DFT results

| Formula | Symmetry | Theory | Result |
|---|---|---|---|
| InMgN | P4/nmm, #129 | r2SCAN+rVV10 | formation energy -0.53 eV per atom |
| PbGeF6 | R-3, #148 | perturbation theory for the dielectric response (r2SCAN) | electronic permittivity behind the polarons 2.77 |
| ZnK4As2 | R-3m, #166 | r2SCAN+rVV10 | density 2.47 g/cm³; energy above competing phases -50 meV/atom; cohesive energy 2.21 eV/atom |
| SnHg2F4 | I4/m, #87 | r2SCAN+rVV10 | magnetic moment 0.00 μB per atom |